Calculated properties

Task: estimate the r2SCAN result for a Ga atom (neighbours O at 1.83, 1.84, 1.85 and 1.85 Å; nearest metal Zn at 2.90 Å; 2.33 Å from the defect) at an O vacancy (charge +2; the missing O was bonded to 1 In, 2 Ga and 1 Zn; nearest metals In at 2.0 Å, Ga at 2.3 Å, Zn at 2.4 Å, Ga at 2.4 Å and In at 2.7 Å) in a-InGaZnO (In:Ga:Zn = 1:3:2) (remark: such values missed their lab check; a learned potential made the glass; includes a lasting rearrangement of the glass; the sign means little, as η is near 1).
Answer: ⁷¹Ga quadrupole coupling C_Q (eQV_zz/h) -7.4 MHz and η<sub>Q</sub> 0.95

Task: estimate the LAK on r2SCAN geometries result for a Ga atom (bonded to 5 O; 2.94 Å from the defect) at an O vacancy holding two H (charge 0; as two H on metals; the missing O was bonded to 3 Ga; nearest metals Ga at 1.9 Å, Ga at 2.2 Å, Ga at 2.6 Å, Ga at 2.7 Å and Ga at 2.9 Å) in amorphous Ga<sub>2</sub>O<sub>3</sub> (remark: such values missed their lab check; a learned potential made the glass).
Answer: ⁷¹Ga quadrupole coupling C_Q (eQV_zz/h) 16.4 MHz

Task: estimate the RPBE on r2SCAN geometries result for Cd in an interstitial position (Cd<sub>i</sub>) in hexagonal niobium(III) nitride (NbN) [P-6m2, no. 187] (remark: not checked against measurements; a structure wasn't relaxed in its final electronic state; a lower, disordered structure isn't counted; it pushes an atom of Nb off its site).
Answer: dissolution energy of Cd, referenced to bulk Cd 13.32 eV

Task: estimate the r2SCAN result for Sb at the N position (SbN) in tetragonal Ta<sub>4</sub>N<sub>5</sub> [I4/m, no. 87] (lowest of the nonequivalent sites, elemental-reference or zero-vacancy-energy bounds for the rich limits, equilibrium with other compounds disregarded) (remark: not checked against measurements).
Answer: solution energy of Sb under Ta-rich conditions, relative to bulk Sb 5.80 eV and solution energy of Sb under N-rich conditions, relative to bulk Sb 7.37 eV

Task: estimate the PBE0-D3(BJ) on r2SCAN+rVV10 geometries result for the reaction Nb-O + HF → Nb-F + H-O of one molecule with one Nb-O bond in amorphous Nb2O5 (at one 1.83 Å bond picked as typical, with the attacked Nb bonded to 5 O, and the leaving O to 2 Nb at an angle of 136° to the bond) (remark: a learned potential made the glass; the attacked bond doesn't fully break; a higher saddle may lie on the way).
Answer: calculated zone-centre energy gap of the cell at the reaction's saddle point 4.82 eV

Q: What does rev-vdW-DF2//r2SCAN+rVV10 give for the reaction Al(NMe3)* + NMe3(g) → Al(NMe3)2* at a top Al atom (originally bonded to 3 F and 3 O) on fluorinated α-Al<sub>2</sub>O<sub>3</sub>(0001) with 10.2 F/nm² (for a reconstructed variant of the surface, lateral cell area 1.37 nm²) (remark: not checked against measurements; a state may be metastable; the surface has many rebuilt forms, and lower ones may exist)?
A: The ΔE<sub>uptake</sub> of the ligand is -0.32 eV.

Q: What does r2SCAN+rVV10 give for the reaction Si-Si + HCl → Si-Cl + H-Si of one molecule with one Si-Si bond in amorphous Si<sub>52</sub>N<sub>56</sub>H<sub>16</sub> (a model of Si-rich SiN:H at 13 at.% H concentration) (at one 2.43 Å bond picked for a low transition state, with the attacked Si bonded to 1 H, 2 N and 1 Si, and the leaving Si to 3 N and 1 Si at angles of 91°, 98° and 145° to the bond) (remark: this method missed its lab check on reaction energies; the glass is a bond-switching model)?
A: The ΔG<sub>rxn</sub> (25 °C, each gas at 1 bar) is 0.28 eV, the ΔG<sub>rxn</sub> (400 °C, each gas at 1 bar) is 0.89 eV and the ΔG<sub>rxn</sub> (900 °C, each gas at 1 bar) is 1.68 eV.

Q: What does r2SCAN give for an O atom (bonded to 1 In and 1 Ga; 2.79 Å from the defect) at an O vacancy holding one H (charge +1; as H on metal; the missing O was bonded to 4 Ga; nearest metals Ga at 1.9 Å, Ga at 2.2 Å, Ga at 2.3 Å, Ga at 2.5 Å and Ga at 3.3 Å) in amorphous In-Ga oxide (In:Ga = 1:5) (remark: such values missed their lab check; a learned potential made the glass)?
A: The electric quadrupole coupling constant C_Q of the O-17 nucleus is 5.32 MHz and the η<sub>Q</sub> is 0.56.

Task: estimate the r2SCAN result for cubic cadmium(II) telluride (CdTe) [F-43m, no. 216] (under [210] uniaxial tensile stress).
Answer: smallest Christoffel matrix eigenvalue ρv² over all directions at 20% tensile strain 1.6 GPa

Q: What does r2SCAN give for Zn at the Ni position (ZnNi) in trigonal Ni<sub>2</sub>Al<sub>3</sub> [P-3m1, no. 164]?
A: The q<sub>Bader</sub>(Zn) is -1.51 e, the Zn site moment, m(Zn) is 0 Bohr magnetons, the Ω<sub>rel</sub> is 5.6 Å³, the d<sub>min</sub>(Zn-Al) is 2.50 Å and the d<sub>min</sub>(Zn-Ni) is 2.68 Å.

Task: estimate the r2SCAN+rVV10 result for one Cs atom on free-standing monolayer 1H-MoS2 with Re in place of one Mo (at its deepest site).
Answer: out-of-plane distance from the center plane of the sheet 4.39 Å, net atomic charge of Cs from Bader analysis 0.91 e and d<sub>min</sub>(Cs–S) 3.41 Å

Task: estimate the DD-PBE0 on HSE06 geometries result for the Ca-Hf pair (CaAl–HfAl) in w-aluminium nitride (charge +1, spin 1/2, about C1 symmetry, nucleus: Ca with 5 N at 2.16 to 2.76 Å, part of the defect, 2.19 Å from the atom with the most spin).
Answer: N↑ − N↓ in the atom's Voronoi cell 0.048 electrons